First-principles data

When Pb2Ta15O32 (space group No. 148) is calculated with r2SCAN (remark: doubtful: two programs disagree under PBEsol), the lattice constant c is 35.57 Å.
When Se substituting for O (next to 4 La) in La6NbO12 (space group R-3) (8.33% Se) is calculated with r2SCAN, the lattice constant c is 9.968 Å and the per-atom volume change ΔV/V0 is 8.429 %.